Computed values

Task: estimate the r²SCAN result for a (10-10)-oriented slab of SrMgAg2Ga2 (about 12 Å thick, with Hg for the outermost Ag) (remark: doubtful).
Answer: work function 4.24 eV

Task: estimate the SevenNet-0 (machine-learned potential) result for the point defect V_Ta^× in K4Ta3BiO12 in Im-3m (40-atom cell, from the pure elements).
Answer: formation energy 16.78 eV

Task: estimate the r²SCAN+D3(BJ)-ATM result for the (10-10) surface of Ti2Al in P-62m (13.0 Å film).
Answer: work function 3.40 eV

Task: estimate the r²SCAN result for the point defect V_O^× (site 1 of 2) in Zr8NO3 in C2/m (36-atom cell).
Answer: mean outward shift of the defect site's first shell of neighbours 0.033 Å and largest shift of a host atom 0.044 Å

Q: What does DSH give for the point defect Rh_Ge (site 1 of 3) in triclinic CaGe2O5 (1 in 8)?
A: The calculated widest gap near the Fermi level is 4.226 eV, the calculated gap between filled and empty levels is 4.226 eV, the net spin moment of the cell is 1 μB and the largest spin moment on one atom is 0.592 μB.

Task: estimate the HSE12 result for the NbPtSi(0 0 1) surface in Pnma (7.4 Å film).
Answer: density of states within about 0.2 eV of the Fermi level 0.321 states/eV per atom

Q: What does HSE give for a neutral Nb vacancy in VTa2NbC4 in R3m (32-atom cell, from the pure elements) (remark: doubtful: it includes the strain energy of another functional's geometry)?
A: The formation energy is 4.86 eV.

Q: What does BEEF-vdW give for the Pd7SnP2(1 1 0) surface in Fmmm (7.9 Å film)?
A: The calculated band gap is 0.00 eV.

Task: estimate the r²SCAN result for the Ti3Ir2CuGaAl2(0 1 0) surface in Amm2 (12.4 Å film).
Answer: mean distance to the nearest neighbour 2.544 Å, distance between the film's outermost nuclei 10.69 Å and shortest distance between two atoms 2.478 Å

Q: What does GGA-PBEsol give for a neutral Hf-on-Pd antisite (site 2 of 3) in HfPd5In4 in P4/mmm (40-atom cell)?
A: The density of states within about 0.4 eV of the Fermi level is 0.436 states/eV per atom.

Q: What does HSE give for the (11-20) surface of Ag6Cu in R-3 (3.7 Å film)?
A: The work function is 4.29 eV.

Q: What does HSE give for Pb3CdSnS5 in R3m?
A: The calculated smallest direct gap is 0.796 eV.